{"compound": "amorphous In-Ga-Zn-O (In:Ga:Zn = 2:1:3)", "system": "O atom (bonded to 2 In, 1 Ga and 1 Zn; 2.85 Å from the defect) at an O vacancy with two H 3.6 and 3.9 Å away (charge +2; as one H on metal and a hydroxyl; the missing O was bonded to 1 In and 3 Zn; the metals nearest to the vacant site are Zn at 1.7 Å, Zn at 2.2 Å, Zn at 2.2 Å, In at 2.5 Å and Zn at 3.0 Å)", "method": "HSE06 on r²SCAN geometries", "remark": "such values missed their lab check; a learned potential made the glass", "C_Q(¹⁷O) [MHz]": 1.45}
{"compound": "amorphous ternary oxide containing indium and gallium in a mole ratio of 3 to 1", "system": "O atom (bonded to 3 In and 1 Ga; 3.56 Å from the defect) at an O vacancy holding one H (charge +1; as H on metal; the missing O was bonded to 3 In and 1 Ga; nearest metals Ga at 1.8 Å, In at 2.2 Å, In at 2.3 Å, In at 2.8 Å and Ga at 3.4 Å)", "method": "LAK on r²SCAN geometries", "remark": "such values missed their lab check; a learned potential made the glass", "C_Q(¹⁷O) [MHz]": 2.44}
{"compound": "amorphous ternary oxide containing indium and gallium in a mole ratio of 1 to 5", "system": "O atom (bonded to 1 In and 2 Ga; 3.91 Å from the defect) at an O vacancy (charge +2; the missing O was bonded to 3 Ga; nearest metals Ga at 2.1 Å, Ga at 2.3 Å, Ga at 2.7 Å, Ga at 2.7 Å and Ga at 3.8 Å)", "method": "LAK on r²SCAN geometries", "remark": "such values missed their lab check; a learned potential made the glass", "C_Q(¹⁷O) [MHz]": 5.16}
{"compound": "amorphous Ga-Zn oxide (Ga:Zn = 2:1)", "system": "O atom (bonded to 2 Ga and 1 Zn; 2.59 Å from the defect) at interstitial H (charge -1; as a hydroxyl; nearest metals Ga at 2.2 Å, Ga at 2.2 Å, Zn at 2.4 Å, Ga at 2.9 Å and Ga at 3.1 Å)", "method": "HSE06 on r²SCAN geometries", "remark": "such values missed their lab check; a learned potential made the glass; metals trap two of the electrons", "C_Q(¹⁷O) [MHz]": 5.19}
{"compound": "amorphous In-Ga-Zn oxide (In:Ga:Zn = 1:1:2)", "system": "O atom (neighbours Zn at 1.92 Å (which has 4 O), Zn at 1.96 Å (3 O), Zn at 1.98 Å (3 O), In at 2.20 Å (5 O); 2.82 Å from the defect) at an O vacancy holding two H (charge 0; as two H on metals; the missing O was bonded to 1 Ga and 2 Zn; nearest metals Ga at 1.9 Å, Zn at 1.9 Å, Zn at 2.1 Å, Zn at 3.1 Å and Ga at 3.3 Å)", "method": "r²SCAN", "remark": "such values missed their lab check; a learned potential made the glass", "C_Q(¹⁷O) [MHz]": -2.78, "asymmetry ηQ of the quadrupole coupling tensor": 0.46}
{"compound": "amorphous ternary oxide containing indium and gallium in a mole ratio of 1 to 2", "system": "O atom (bonded to 1 In and 2 Ga at 1.88 to 2.15 Å), defect-free, quenched sample 3", "method": "LAK on r²SCAN geometries", "remark": "such values missed their lab check; a learned potential made the glass; the sign means little, as η is near 1", "C_Q(¹⁷O) [MHz]": -4.76}
{"compound": "amorphous ternary oxide containing gallium and zinc in a mole ratio of 5 to 1", "system": "O atom (bonded to 3 Ga; 2.47 Å from the defect) at an O vacancy (charge +2; the missing O was bonded to 3 Ga; nearest metals Ga at 2.3 Å, Ga at 2.3 Å, Ga at 2.9 Å, Ga at 3.0 Å and Zn at 3.3 Å)", "method": "HSE06 on r²SCAN geometries", "remark": "such values missed their lab check; a learned potential made the glass; includes a lasting rearrangement of the glass", "C_Q(¹⁷O) [MHz]": 6.01}
{"compound": "amorphous In-Ga-Zn-O (In:Ga:Zn = 2:3:1)", "system": "O atom (bonded to 1 In and 2 Ga; 2.98 Å from the defect) at interstitial H (charge -1; as H on metal; nearest metals Ga at 1.7 Å, In at 1.9 Å, Ga at 2.8 Å, Ga at 3.0 Å and Ga at 3.0 Å)", "method": "HSE06 on r²SCAN geometries", "remark": "such values missed their lab check; a learned potential made the glass; usually not the lowest form at this charge; the sign means little, as η is near 1", "C_Q(¹⁷O) [MHz]": -3.53}
{"compound": "amorphous In-Ga-Zn-O (In:Ga:Zn = 3:2:1)", "system": "O atom (bonded to 1 In, 1 Ga and 1 Zn; 3.52 Å from the defect) at an O vacancy (charge +2; the missing O was bonded to 1 In, 2 Ga and 1 Zn; nearest metals In at 2.3 Å, Zn at 2.4 Å, Ga at 2.6 Å, Ga at 2.7 Å and Ga at 3.1 Å)", "method": "HSE06 on r²SCAN geometries", "remark": "such values missed their lab check; a learned potential made the glass", "C_Q(¹⁷O) [MHz]": 5.81}
{"compound": "amorphous Ga-Zn oxide (Ga:Zn = 1:1)", "system": "O atom (bonded to 3 Zn; 3.20 Å from the defect) at an O vacancy holding one H (charge +1; as H on metal; the missing O was bonded to 1 Ga and 2 Zn; nearest metals Ga at 1.7 Å, Zn at 2.0 Å, Zn at 2.2 Å, Zn at 2.9 Å and Zn at 3.8 Å)", "method": "LAK on r²SCAN geometries", "remark": "such values missed their lab check; a learned potential made the glass", "C_Q(¹⁷O) [MHz]": 4.91}
{"compound": "amorphous InGaZnO4", "system": "O atom (bonded to 2 In and 1 Ga; 3.58 Å from the defect) at an O vacancy with one H 4.1 Å away (charge -1; as H on metal; the missing O was bonded to 2 Ga and 1 Zn; the metals nearest to the vacant site are In at 2.0 Å, In at 2.1 Å, In at 2.4 Å, Ga at 2.8 Å and Ga at 3.5 Å)", "method": "r²SCAN", "remark": "such values missed their lab check; a learned potential made the glass; it may ionize in a larger cell; metals trap two of the electrons, and in HSE06 such forms are almost never as stable as charge +1", "C_Q(¹⁷O) [MHz]": 4.32, "asymmetry ηQ of the quadrupole coupling tensor": 0.33}
{"compound": "amorphous ternary oxide containing indium and zinc in a mole ratio of 1 to 5", "system": "O atom (bonded to 2 In and 2 Zn; 2.94 Å from the defect) at an O vacancy (charge 0; the missing O was bonded to 2 In and 2 Zn; nearest metals In at 1.5 Å, Zn at 2.0 Å, In at 2.5 Å, Zn at 2.5 Å and Zn at 3.3 Å)", "method": "LAK on r²SCAN geometries", "remark": "such values missed their lab check; a learned potential made the glass; includes a lasting rearrangement of the glass; the sign means little, as η is near 1", "C_Q(¹⁷O) [MHz]": -1.58}